Calculated properties

We ran r2SCAN+rVV10 on BrGeI$_2$Tl (Cm, monoclinic) and found that its ΔE$_f$ is -0.51 eV per atom.
When CHgNS (C2/m, monoclinic) is calculated with r2SCAN+D4, the calculated density is 5.04 g/cm3 and the E$_{compound}$ − E$_{competing}$ phases is 370 meV per atom. Experiment gives CHgNS (phase not stated) a density of 5.318 g/cm³.